Calculated properties

ordered Sn$_{0.5}$Si$_{0.5}$C [P-4m2, no. 115] (using the GeSiC$_2$ cell parameters) was studied in PBEsol, where its hole mass (harmonic mean over directions) equals 0.420 m_e.
Within PBE, a sheet of WSe2 (+1% biaxial strain in its plane) is found to have an ionization potential of 5.13 eV.
InAlO$_3$ [P6$_3$/mmc, no. 194] (3 GPa) was studied in HSE06@PBE, where its computed smallest direct gap equals 4.204 eV.
Within TPSS, FePd [P6$_3$/mmc, no. 194] (+2% equibiaxial strain in (0001)) is found to have a density of states within about 0.2 eV of the Fermi level of 0.841 states/eV per atom, a mean Fermi velocity of 3.458 10⁵ m/s, a spin polarisation near the Fermi level of -65.99 % and a largest spin moment on one atom of 2.930 μB. When unstrained FePd (P4/mmm) is measured, the ordered moment is 2.9 μB (for Fe, neutron diffraction).